According to GGA-PBEsol, monoclinic Cu2HgSiSeTe3 in No. 8 (-2.4% uniaxial strain along [100]) has an energy relative to the unstrained structure of 2.862 meV/atom and a uniaxial stress σ (positive in tension) of -1.482 GPa.
According to HSE03, trigonal silver hafnium phosphide (Ag2HfP2) in No. 164 has a min. optical phonon freq. at Γ (imag. as negative) of 65.24 1/cm.
At the rSCAN level, tetragonal intermetallic RhIr2Al3 in No. 123 (on the lattice of RhNi2Al3) shows a density of states within about 0.2 eV of the Fermi energy of 0.178 states/eV per atom.
At the GGA-PBEsol level, trigonal sodium lithium scandium phosphide (NaLi2ScP2) in No. 164 shows a highest Gamma-point phonon wavenumber of the calculated cell of 494.7 1/cm.
At the MACE-MPA-0 (machine-learned potential) level, MgSc2Pd3 in P4/mmm (at 2.5 GPa) (remark: without LO-TO splitting) shows an ω_max(Γ) of 279 1/cm.
According to GGA-PBEsol, rhombohedral Pb2SeTe in No. 166 has a unit-cell edge length a of 4.434 angstrom, a lattice parameter c of 43.42 angstrom, a crystallographic density D_x of 8.367 g/cm³ and a ⟨d_NN⟩ of 3.117 angstrom.
At the r²SCAN level, cadmoselite (CdSe) (+1.6% biaxial strain in the (11-20) plane, other dimensions held) shows a ⟨d_NN⟩ of 2.683 angstrom, a minimum first-shell distance around Cd of 2.683 angstrom and a longest Cd–neighbour distance in the first coordination sphere of 2.695 angstrom.
According to PBEsol+D3(BJ), monoclinic Cd2Hg2S3Te in No. 7 has an electron effective mass m* of 0.05 m0.
At the GW (G₀W₀@r²SCAN) level, cubic lithium yttrium palladium silicide (LiYPdSi) in No. 216 shows a calculated band-gap energy of 0.87 eV.
According to HSE, orthorhombic hafnium titanium carbide (HfTiC2) in No. 59 (remark: without LO-TO splitting) has an ω_max(Γ) of 706 1/cm.
At the r²SCAN level, FeRh2In in P4/mmm (at 6 GPa) shows a unit-cell edge length a of 3.060 angstrom, a lattice parameter c of 6.195 angstrom, a crystallographic density D_x of 10.78 g/cm³, a ⟨d_NN⟩ of 2.625 angstrom, a minimum first-shell distance around In of 2.740 angstrom and a longest In–neighbour distance in the first coordination sphere of 3.098 angstrom.
According to PBEsol+SOC, hexagonal intermetallic Ca3Al4Zn2 in No. 189 (on the lattice of Ca3Al4Sn2) (remark: doubtful) has a density of states within about 0.2 eV of the Fermi energy of 0.466 states/eV per atom.